Simulation summary

At the PBEsol level, the (430) AsHS2 surface (space group #33) shows a γ_surf of 0.11 J/m^2.
At the r²SCAN+rVV10 level, the (120) ordered Mg0.25Zn0.75O surface (space group #31) shows a γ_surf of 1.43 J/m^2.
At the r²SCAN level, the (211) Ti3ZnO surface (space group #221) shows a γ_surf of 1.86 J/m^2.
According to r²SCAN, the (110) MgZr2O5 surface (space group #63) has a γ_surf of 0.94 J/m^2.
At the r²SCAN level, the (110) LaPd3S4 surface (space group #223) shows a γ_surf of 0.90 J/m^2.
According to r²SCAN+rVV10, the (0001) W2N surface (space group #194) has a γ_surf of 2.92 J/m^2.
At the r²SCAN+rVV10 level, the (112) stannite-type Cu2CdGeTe4 surface (remark: may be polar) shows a γ_surf of 0.51 J/m^2.
At the r²SCAN+rVV10 level, the (11-2) Ag2PbCdTe3S surface (space group #8) shows a γ_surf of 0.39 J/m^2.
At the r²SCAN level, the (210) spinel MgIn2S4 surface shows a γ_surf of 0.58 J/m^2.
According to r²SCAN, the (21-31) LaAg2Zn3 surface (space group #191) has a γ_surf of 1.10 J/m^2.
At the r²SCAN level, the (023) orthorhombic BaNb2O6 surface (space group #20) shows a γ_surf of 0.96 J/m^2.
At the r²SCAN level, the (112) scheelite-type LuAsO4 surface shows a γ_surf of 1.18 J/m^2.
According to r²SCAN, the (123) surface of Be2SnGeP4 (space group I-4) (remark: may be polar) has a γ_surf of 1.12 J/m^2.
According to r²SCAN, the (011) TiTa2O6 surface (space group #2) has a γ_surf of 1.43 J/m^2.
At the r²SCAN level, the (001) ScZr4N4 surface (space group #87) shows a γ_surf of 1.54 J/m^2.
According to r²SCAN+rVV10, the (010) surface of Sb3AsS6 (space group Pmc21) has a γ_surf of 0.34 J/m^2.